DFT results

| Crystal | Symmetry | Theory | Remark | Spin polarization near the Fermi level [%] |
|---|---|---|---|---|
| Au3Mn4RhSb4 | #215 | BEEF-vdW | doubtful | 38.24 |
| Ag2Ir2Ni5Pt7 | #121 | DFT-r2SCAN | - | -32.11 |